Calculated properties

formula, space group, case, functional, remark, result, experiment
monoclinic In3Sc2LaTe6, Cm, -, DFT-r2SCAN, -, mean Sc–neighbor distance (6 nearest neighbors) 2.971 Å; mean La–neighbor distance (6 nearest neighbors) 3.215 Å, -
trigonal SnGeSi4, P3m1, under 4 GPa, PET-OMAD-S (machine-learned potential), -, mean atomic volume 21.5 Å³/atom, -
RuO2, P42/mnm, "+3% biaxial strain in the (110) plane, other dimensions held", HISS, -, calculated energy band gap 0.00 eV, "unstrained RuO2 (rutile, P42/mnm): band gap = 0 eV (metallic, no gap)"
MgSc2SeS2Te, P1, -, DFT-r2SCAN, -, static dielectric constant κ 8.0, -
monoclinic RuNiPd8V2, C2/m, +1.6% uniaxial deformation along [010], DFT-r2SCAN, -, mean atomic volume 14.1 Å³/atom, -
monoclinic Cu2SiSTeSe, P2_1, -, DFT-PBEsol, without LO-TO splitting, highest phonon wavenumber at q = 0 (without LO–TO splitting) 424 cm^-1, -
monoclinic Pt2SnS2Te4, C2/m, -, rVV10, -, density of states within about 0.4 eV of the Fermi energy 0.329 states/eV per atom; VRH shear modulus G 25.30 GPa; VRH Young's modulus 64.27 GPa; frequency of the highest optical mode at Γ in the computed cell 249.5 cm^-1; ν_VRH 0.270, -
BaAs2InS4, I222, -, PET-OMat-S (machine-learned potential), -, mean atomic volume 25.4 Å³/atom, -
cubic AlB3N4, P-43m, +3% uniaxial deformation along [111], DFT-r2SCAN, without LO-TO splitting, highest phonon wavenumber at q = 0 (without LO–TO splitting) 1029 cm^-1, -
SnPbHgO2Cl2, Cm, -, DFT (LDA), doubtful: the cell and its end members may not have kept one structure, formation energy referenced to the C2/m phases of Pb2HgO2Cl2 and Sn2HgO2Cl2 -4.613 meV/atom, -
orthorhombic WV3Si2, Fmm2, using the Ta3WSi2 cell parameters, DFT-HSE06, -, calculated energy band gap 0.00 eV, -
trigonal IrRbSe2, P-3m1, -, DFT-r2SCAN, -, ρ_calc 7.385 g/cc; avg. NN distance rNN 2.755 Å; cell parameter a 3.880 Å; c 7.512 Å; mean bond length between the Rb site and its 8 nearest neighbours 3.490 Å, -
tetragonal TlRbCs2Cl4, I4/mmm, -, DFT-PBEsol, -, "orientationally averaged electronic relative permittivity εr,∞ 2.884; static refractive index n(0) averaged over directions 1.698; Δn (ne − no) -0.016", -
trigonal Pt2Ni3Co, P3m1, -, MACE-MPA-0 (machine-learned potential), -, formation energy per atom 0.03 eV/atom, -
tetragonal GaNb2Sb3, P-4m2, -, DFT-HSE06, without LO-TO splitting, highest phonon wavenumber at q = 0 (without LO–TO splitting) 255 cm^-1, -
cubic Sc3CSn, Pm-3m, -, rMS-RPBEl, -, mean atomic volume 18.9 Å³/atom, -